Calculated properties

Crystal & Case & Functional & Remark & Integrated s spin density within the atom's PAW sphere [electrons] & p spin population ρp inside the atom's PAW sphere [electrons] \\
\hline
a-InGaZnO4 obtained at a quenching rate of 3 K ps⁻¹ & O atom (neighbours Zn at 1.91 Å (which has 4 O), In at 2.07 Å (5 O), In at 2.07 Å (6 O); 2.41 Å from the defect) at interstitial H (charge 0; as H on metal; nearest metals Zn at 1.7 Å, Zn at 1.7 Å, Ga at 2.8 Å, In at 3.1 Å and In at 3.2 Å) & r2SCAN meta-GGA & a learned potential made the glass; the structure isn't a minimum in HSE06; this form is never the stable one in HSE06 & 0.004 & 0.148 \\